DFT results

| Crystal | Space group | Functional | Pressure derivative of the band gap [meV/GPa] | Calculated ∂Eg/∂(ln V) [eV] | Calculated dE_g^dir/d ln V [eV] | Fractional change in magnetic moment per fractional change in volume | Bulk modulus (K) [GPa] |
|---|---|---|---|---|---|---|---|
| monoclinic BiCu(PO₄)₂ | #11 | DFT-r2SCAN | 4.6 | -0.08 | 0.20 | 0.99 | 18.1 |